According to r²SCAN, Hf substituting for Cd in chalcopyrite CdGeP2 (I-42d) (1 in 16) has a total spin moment per cell of 2 μ_B and a largest atomic spin magnetic moment of 0.558 μ_B. At the r²SCAN level, a Tl_Co[0] center in TlCoCl₃ (P6₃/mmc, No. 194) (calculated in a cell of 30 atoms) shows a total spin moment per cell of 14 μ_B and a largest atomic spin magnetic moment of 2.522 μ_B. According to r2SCAN+rVV10, a Ga_Pb center in zero-dimensional perovskite Cs₄PbBr₆ (1 in every 4 substituted) has a total spin moment per cell of 1 μ_B and a largest atomic spin magnetic moment of 0.387 μ_B. According to r2SCAN+D3(BJ)-ATM, a Sc_Ba center (6-fold site) in palmierite-type Ba₃P₂O₈ (dopant: Sc, 8.33%) has a total spin moment per cell of 1 μ_B. At the PBEsol level, substitutional vanadium on the Si site in SiWO₅ (C2/c, No. 15) (1 in every 4 substituted) shows a total spin moment per cell of 0.999 μ_B and a largest atomic spin magnetic moment of 0.212 μ_B. According to r²SCAN, a B_Ge center in Bi₂Ge₃O₉ (P6₃/m, No. 176) (1 in every 6 substituted) has a total spin moment per cell of 1 μ_B and a largest atomic spin magnetic moment of 0.368 μ_B. According to r²SCAN, Ge substituting for Al in MnFe2Al (I4/mmm) (1 in 8) (remark: doubtful: the moment doesn't fit the electron count, so bands are partly filled on this k-mesh) has a total spin moment per cell of 2.104 μ_B and a largest atomic spin magnetic moment of 3.193 μ_B. According to OFR2, an Al_B center in Ag₂B₂MnO₆ (R-3, No. 148) (1 in every 8 substituted) has a total spin moment per cell of 12 μ_B and a largest atomic spin magnetic moment of 2.770 μ_B. According to GAM, Sb substituting for S (next to 1 Li) in Li2ThTl2S4 (C2/m) (1 in 16) has a total spin moment per cell of 1.003 μ_B and a largest atomic spin magnetic moment of 0.233 μ_B. At the GAM level, P substituting for S (site 2 of 3) in LaS2 (Pnma) (1 in 32) (remark: doubtful) shows a total spin moment per cell of 0.493 μ_B and a largest atomic spin magnetic moment of 0.167 μ_B. According to MGGAC, a Ge_P center in RaCd₂P₂ (P-3m1, No. 164) (1 in every 12 substituted) (remark: doubtful: the moment doesn't fit the electron count, so bands are partly filled on this k-mesh) has a total spin moment per cell of 0.556 μ_B and a largest atomic spin magnetic moment of 0.102 μ_B. According to r²SCAN, a Zn_Ag center in Ag₂HgO₄ (I4₁/a, No. 88) (1 in every 8 substituted) has a total spin moment per cell of 1 μ_B and a largest atomic spin magnetic moment of 0.205 μ_B. At the AM05 level, a Cl_O center in BaTaRhO₆ (P312, No. 149) (dopant: Cl, 16.7%) shows a total spin moment per cell of 1 μ_B and a largest atomic spin magnetic moment of 0.553 μ_B. According to revTPSS, a Vac_Cr[0] center in CsCrTe₂ (R3m, No. 160) (calculated in a cell of 28 atoms) (remark: doubtful: the moment doesn't fit the electron count, so bands are partly filled on this k-mesh) has a total spin moment per cell of 15.3 μ_B and a largest atomic spin magnetic moment of 3.128 μ_B. At the GAM level, a Pd_Y center in M-YTaO₄ (C2/c, No. 15) (1 in every 4 substituted) shows a total spin moment per cell of 1 μ_B and a largest atomic spin magnetic moment of 0.572 μ_B. At the r²SCAN level, an O_N center in Ba₂NH (R3m, No. 160) (1 in every 7 substituted) (remark: doubtful) shows a total spin moment per cell of 0.001 μ_B and a largest atomic spin magnetic moment of 0.000 μ_B.